First-principles data

At the DFT-PBEsol level, RuCoNiAl in I4̄m2 shows a volume of 11.9 Å³ per atom.